Simulation summary

gaseous ZnHI⁻, doublet, anion of: hydridoiodozinc by ωB97X-D3(BJ) => interatomic distance d(Zn-H) 1.634 Å, interatomic distance d(Zn-I) 2.664 Å, hydrogen–zinc–iodine angle 117 degrees
ligand-exchange pathway from ZnCl2 + AlH3 to ZnHCl + AlH2Cl in the gas phase by ωB97X-D3(BJ) => d(Zn–H) of the new bond in the first product 1.52 Å, Mayer bond order (MBO) of the newly formed Zn–H bond in the first product 0.96, q_Zn (Hirshfeld, product 1) 0.45 e, newly formed Al–Cl bond distance in product 2 2.10 Å, Mayer's bond order for the new aluminum-chlorine bond in the second-listed product 1.18, Hirshfeld (stockholder) charge on the second product's Al atom 0.52 e